Computed values

crystal	system	theory	remark	core-level Hf 4f7/2 binding energy (from the vacuum level of the adsorbate-free surface, calibrated to one measured line) [eV]
hydroxylated m-HfO₂(1̄11) slab with 2.3 singly coordinated and 2.3 bridge-bonded OH groups per nm² of surface	surface Hf atom (bonded to 6 O, and to O of the adsorbate; 1.6 Å below the adsorbate-free surface's top heavy atom; one of 2 alike) beside the adsorbed product of the step O-Si(OEt)3* + H2O → O-Si(OH)(OEt)2* + EtOH (earlier: Si(OEt)4 binds at O-H and loses OEt as EtOH), coverage 0.76 per nm²	PBEsol ΔSCF on r2SCAN+rVV10 geometries	its lab check passed, but had no case like this; its calibration, in a metal, may not carry over; the product may have lower forms; less sure for a transition metal in a compound	21.15